First-principles data

r2SCAN predicts that TaNbW10 [P-1] has a mean distance from Nb to its 8 nearest neighbours of 2.777 Å.
r2SCAN predicts that CrVNb₄ [Amm2] has a mean distance from Nb to its 8 nearest neighbours of 2.771 Å.
r2SCAN gives In₃Cr₂NbHf₆ [Cmmm] a mean distance from Nb to its 8 nearest neighbours of 2.861 Å.
r2SCAN gives ZnV₂Nb₃ [Cmmm] a mean distance from Nb to its 8 nearest neighbours of 2.738 Å.
PBEsol predicts that V₄Nb₅Ta [Amm2] has a mean distance from Nb to its 8 nearest neighbours of 2.749 Å.